Computed values

Formula	Space group	Case	Method	Remark	Surface energy [J/m^2]
CaZn3O4	Amm2, #38	(010)-oriented surface, 3.9 Å film	DFT-r2SCAN	doubtful: the cells may differ in a second way, such as a distortion that only some of them made, so their differences needn't come from the stated change	2.7
Pb6S5Se	C2/m, #12	(010)-oriented surface, 6.3 Å film	DFT-PBE	doubtful: it includes the strain energy of another functional's geometry	0.6
B20 CoSi	P213, #198	(001)-oriented surface, 8.9 Å film	DFT-PBE	-	1.9
CaAl2PbSi	P3m1, #156	(11-20)-oriented surface, 6.5 Å film	DFT (LDA)	doubtful: it includes the strain energy of another functional's geometry	0.8